Computed values

Ta (space group Im-3m), exchange of a solute Pd atom with a neighboring Ta vacancy, 2.86 Å jump with fractional vector 0.5, 0.5, 0.5
functional: DFT-PBEsol
remark: not checked against measurements
energy barrier: 1.13 eV

Mo (space group Im-3m), jump of one matrix molybdenum atom into an adjacent vacant molybdenum site, 2.73 Å jump with fractional vector 0.5, 0.5, 0.5
functional: RPBE
remark: not checked against measurements
energy barrier: 1.24 eV

Au (space group Fm-3m), exchange of a solute Ni atom with a neighboring Au vacancy, 2.92 Å jump with fractional vector 0, 0.5, 0.5
functional: DFT-PBEsol
remark: not checked against measurements; sensitive to the k-points; not relaxed in its magnetic state
energy barrier: 0.86 eV

Ru (space group P6_3/mmc), exchange of a solute Si atom with a neighboring Ru vacancy, 2.64 Å jump with fractional vector 0.33, 0.67, 0.5
functional: DFT-PBEsol
remark: not checked against measurements
energy barrier: 0.65 eV